Task: estimate the GGA-PBE result for SnHfSi<sub>2</sub>O<sub>8</sub> (Imm2).
Answer: CBM effective mass 0.33 m_e

Task: estimate the PBE+D3 result for a thin film exposing the (110) face of aluminum nitride (t ≈ 9 Å, outermost Al atoms replaced with Ga).
Answer: calculated lowest direct bandgap 0.405 eV

Task: estimate the DFT-LDA result for MgCdZnTe3 (Imm2).
Answer: harmonic average of the effective mass of holes over crystal directions 0.230 m_e and maximum zone-centre vibrational frequency of the computational cell 281.2 cm-1

Task: estimate the GGA-PBEsol result for the (110) zinc-blende Sn<sub>0.5</sub>Ge<sub>0.5</sub> surface (H-terminated 4.3 Å slab).
Answer: valence band maximum below the vacuum level 4.87 eV

Task: estimate the PBE+D4 result for C substituting for N (next to 1 Si) in ZnSiN2 (R3m) (under -1.2% of biaxial strain in the (0001) plane (on the ordered crystal's own axes), 7.14% C).
Answer: calculated largest energy gap near the Fermi level 0.465 eV and calculated gap between the highest occupied and lowest unoccupied levels 0.000 eV

Task: estimate the PBE0@PBE result for the (100) ordered Si<sub>0.5</sub>Ge<sub>0.5</sub> surface (C2/m) (H-terminated 11.9 Å slab).
Answer: calculated lowest direct bandgap 2.237 eV

Task: estimate the HSE result for the V<sub>N</sub><sup>0</sup> defect (next to 2 B) in Al<sub>2</sub>B<sub>3</sub>N<sub>4</sub>P (Cm) (supercell of 30 atoms) (remark: doubtful).
Answer: calculated largest energy gap near the Fermi level 0.936 eV, total spin moment m<sub>s</sub> of the cell 0.250 μB and highest spin magnetic moment among all atomic sites 0.031 μB

Q: What does GGA-PBEsol give for the (10-10) manganese bismuth surface (P6<sub>3</sub>/mmc) (3.7 Å thick film)?
A: The WF is 4.23 eV.

Task: estimate the GGA-PBEsol result for SnC<sub>3</sub>Si<sub>8</sub> (C222).
Answer: avg. distance from C to its 4 NNs 1.993 angstrom

Q: What does GGA-PBE give for HfNiGe (F-43m)?
A: The cell length a is 5.858 angstrom, the theoretical density is 10.23 g/cc, the average distance from each atom to its closest neighbor is 2.537 angstrom and the avg. distance from Ge to its 4 NNs is 2.537 angstrom.

Q: What does GGA-PBE give for ordered Si<sub>0.5</sub>Sn<sub>0.5</sub> (P6<sub>3</sub>/mmc)?
A: The calculated VBM–CBM gap is 0.29 eV.

Task: estimate the GGA-PBEsol result for the (110) α-molybdenum disilicide surface (I4/mmm) (13.5 Å thick film).
Answer: average distance from each atom to its closest neighbor 2.550 angstrom, film thickness measured between the outermost atomic centers 11.26 angstrom and shortest interatomic distance 2.502 angstrom

Task: estimate the r²SCAN result for the (110) surface of beta-LiPb (Pm-3m) (7.6 Å film).
Answer: WF 3.99 eV

Q: What does AM05 give for a (100) film of TaZrN (about 8 Å thick, with Al for the outermost Zr)?
A: The calculated VBM–CBM gap is 0.00 eV.

Q: What does MACE-MPA-0 (machine-learned potential) give for AgCu3O2 (R-3m)?
A: The bulk modulus B<sub>0</sub> is 72 GPa.

Q: What does GGA-PBE give for a neutral Se-on-Ga antisite (next to 1 Ga and 3 Se) in a sheet of Ga2TeSe (36-atom cell, from the pure elements)?
A: The defect formation enthalpy ΔH<sub>f</sub> is 2.21 eV.